Simulation summary

[r2SCAN meta-GGA] orthorhombic LiPd3H2 [Cmmm, no. 65]: E_form = -0.28 eV/atom
[HSE06 hybrid DFT] triclinic Li5BiO5 [P-1, no. 2]: E_form = -1.65 eV/atom
[r2SCAN+rVV10] Na2SnO2 [C2/c]: E_form = -1.62 eV/atom
[DFT (PBEsol)] hexagonal ZrBe2 [P6_3/mmc, no. 194]: E_form = -0.16 eV/atom
[r2SCAN meta-GGA] tetragonal Ba2CaWO6 (barium calcium tungsten oxide) [I4/m, no. 87]: E_form = -3.07 eV/atom
[r2SCAN+rVV10] hexagonal Pb2SbCl [P-6m2, no. 187]: E_form = -0.55 eV/atom
[vdW-DF-cx] BiO(NO3) [Aem2]: E_form = -0.78 eV/atom
[r2SCAN meta-GGA] tetragonal AcBi2O4Br [P4/mmm, no. 123]: E_form = -2.09 eV/atom
[r2SCAN+rVV10] trigonal K2O (potassium monoxide) [P-3m1, no. 164]: E_form = -1.10 eV/atom; vs experimental value: K2O (Fm-3m): formation enthalpy -365.1 kJ/mol, or -1.261 eV/atom (298 K)
[r2SCAN meta-GGA] cubic NaGdNiH6 [F-43m, no. 216]: E_form = -0.39 eV/atom
[DFT (PBEsol)] K6Ba3P4 [R3m]: E_form = -0.56 eV/atom
[r2SCAN meta-GGA] CsCl-type AgZn: E_form = -0.03 eV/atom; vs experimental value: formation enthalpy -6.27 kJ/mol (β-brass (B2), 298 K)